Crystal	System	Theory	Remark	d_avg of the bonds involved in the stretching mode [angstrom]
Si(111), with one H on each top Si atom	band of the C-H stretch of CH2 bonded to C and N (the higher in wavenumber of 2 such; 3 modes per cell) at the reacting site after the step Si-H* + Hf(NEtMe)4 → Si-Hf(NEtMe)3* + HNEtMe, 1.2 nm² cell	DFT (PBEsol)	the product may have lower forms	1.106
hydroxylated α-cristobalite SiO₂(101) (single silanols, 4.9 OH/nm²)	band of the Si-O stretch of OH bonded to Si (mixed with the bend of OH bonded to Si; motion of the slab's own bonds; 5 modes per cell) at the reacting site before the step O-H* + HfCl4 → O-HfCl3* + HCl, computational cell 1.6 nm² in area	DFT (PBEsol)	-	1.641
diamond(111), with one H on each top C atom	band of the symmetric Hf-Cl stretch of Cl bonded to Hf (one mode per cell) at the reacting site after the step C-H* + HfCl4 → C-HfCl3* + HCl, 0.9 nm² cell	rev-vdW-DF2	the product may have lower forms	2.330
(0001) face of beta-Si₃N₄ carrying 6.0 NH₂ sites and 6.0 NH sites per nm²	band of the C-H stretch of CH3 bonded to N (mixed with the symmetric C-H stretch of CH3 bonded to N; the 3rd highest in wavenumber of 3 such; 2 modes per cell) at the reacting site after the step N-H* + Hf(NMe2)4 → N-Hf(NMe2)3* + HNMe2, computational cell 1.5 nm² in area	DFT (PBEsol)	the product may have lower forms	1.117